DFT results

MS1 predicts that SrAu$_2$Al$_2$ (P4/nmm) has a density of states within about 0.2 eV of the Fermi level of 0.424 states/eV per atom.
r²SCAN+SOC predicts that V$_2$GaB (P6$_3$/mmc) (using the V$_2$GaC cell parameters) has a density of states within about 0.2 eV of the Fermi level of 0.310 states/eV per atom.
AM05 predicts that ScZrP$_2$ (P4/mmm) has a density of states within about 0.2 eV of the Fermi level of 0.350 states/eV per atom and a mean Fermi velocity of 6.891 10⁵ m/s.
hybrid DFT (HSE06) predicts that ε-W$_2$C (uniaxially strained by -0.8% along [0001]) has a density of states within about 0.2 eV of the Fermi level of 0.424 states/eV per atom.